Formula  Space group  Method  Remark  Electron effective mass m* [m_e]
ordered Zr0.5Ti0.5S2Br1.5Cl0.5  P1  LDA  -  2.97
rhodium scandium aluminum sulfide RhSc2AlS6  R-3  HSE06  -  0.97
barium tantalum niobium fluoride BaTaNbF6  P312  LDA  -  0.31
CsInCl2  R-3m  r²SCAN  -  0.52
LiHfPtAl intermetallic  F-43m  TASK  -  1.43
ordered BaSe2.5S0.5  C2  r2SCAN+D3(BJ)  -  0.69
cesium potassium palladium chloride CsKPdCl4  Pmmm  r²SCAN  doubtful  1.36
Al4Se3SCl4  P1  rVV10  doubtful  0.44